Calculated properties

Calculations on I2O2SrZr (space group #99) with r2SCAN yield a mean electron mass of 0.76 electron masses.

Calculations on Br4Cs2Zn (space group #62) (+1.5% uniaxial deformation along [010], cell otherwise fixed) with PBE yield a mean electron mass of 0.39 electron masses.

Calculations on Ga2N5Sc2Y (space group #166) with PBEsol yield a mean electron mass of 0.39 electron masses.

Calculations on ordered ZnS0.5Se0.5 (space group #160) with PBEsol yield a mean electron mass of 0.13 electron masses.

Calculations on La2NbO8Ta (space group #3) (constrained to the Lu2TaNbO8 lattice) with LAK yield a mean electron mass of 2.39 electron masses.

Calculations on Bi4O12Ti3 (space group #12) ((001) in-plane biaxial strain of +1.6%, no out-of-plane cell relaxation) with LDA yield a mean electron mass of 0.60 electron masses.

Calculations on GeHfO4 (space group P63mc) with PBEsol yield a mean electron mass of 0.74 electron masses.

With PBEsol, we obtain for HfO6PbSrTi (space group #25) (-3.6% uniaxial deformation along [100], cell otherwise fixed) a mean electron mass of 0.80 electron masses.